At the r2SCAN with HSE06 band edges level, C on P's site in InAlP2 (P-4m2) (in the growth that favours it most, with chemical potentials relative to the elements of 0 eV for C and -0.76 eV for P) (remark: not checked against measurements) shows an energy of formation for net charge -1 with the electron chemical potential at the VBM of 2.83 eV and a defect formation energy with E_F halfway between the VBM and CBM of 1.70 eV. According to HSE06 hybrid DFT, a Zn interstitial (Zn_i) in ordered Ga0.75Al0.25P (P-43m) (atomically ordered alloy, each species in equilibrium with its pure elemental phase) (remark: a lower state may be missing; the guest may have taken a host atom's site; not checked against measurements) has an energy of formation for net charge 0 with the electron chemical potential at the VBM of 2.94 eV.